| compound | symmetry | case | theory | result | lab value |
|---|---|---|---|---|---|
| tetragonal Ba4F4I3Cl | I4mm, no. 107 | - | SevenNet-l3i5 (machine-learned potential) | compression modulus 18 GPa | - |
| trigonal sulfur | P3_121, no. 152 | - | HSEsol | calculated VBM–CBM gap 2.7 eV | S (Fddd): band gap = 2.65 eV (direct) |
| trigonal ZrTaN2 (zirconium tantalum nitride) | P-3m1, no. 164 | - | DFT-PBE | DOS near EF (about ±0.2 eV) 0.404 states/eV per atom; ⟨vF⟩ 4.947 10⁵ m/s | - |
| rhombohedral BeGeAs2 | R3m, no. 160 | (11-20) surface plane, thickness t = 5.8 Å | DFT-PBE | nearest-neighbor distance averaged over all atoms 2.297 Å; film thickness t from the outermost nuclear positions 4.319 Å; minimum interatomic distance 2.200 Å | - |